First-principles data

Mo4As5P (Cm) by r²SCAN -> calculated density 7.705 g/cm³, nearest-neighbor distance averaged over all atoms 2.485 Å, unit-cell parameter a 13.33 Å, unit-cell parameter b 3.229 Å, unit cell dimension c 9.615 Å, β (conventional cell) 124.7 deg
(1 0 0)-oriented AcHO2 surface (P21), film 12.7 angstroms in thickness by HSE -> surface energy per unit area 0.47 J/m2
InSbS3 (C2/m) by rVV10 -> heat of formation -0.46 eV per atom
CoNi3 (R-3m) by PBEsol+SOC -> net magnetic moment μ 0.86 Bohr magnetons per atom; vs experimental value: Co0.25Ni0.75 (alloy, Fm-3m): saturation moment per atom 0.89 μB